Computed values

We ran r²SCAN+rVV10 on the reaction SiH2(g) → SiH2* (addition to dangling bonds; the Si atom bridges the two sites) at the two atoms of one dimer (bare Ge and bare Ge) on clean Ge(001)-(2×1) surface (2.56 nm² cell) and found that its shorter of the two new Si-Ge bond distances in the product is 2.36 Å and its length of the longer of the two newly formed Si–Ge bonds in the product is 2.37 Å. We ran r²SCAN+rVV10 on the reaction SiH2Cl2(g) → SiHCl2* + H* (dissociative adsorption) at the two atoms of one dimer (bare Ge and bare Ge) on otherwise H-terminated Si(001)-(2×1) (2.36 nm² cell) and found that its new Si-Ge bond length in the product is 2.36 Å and its new H-Ge bond length in the product is 1.53 Å.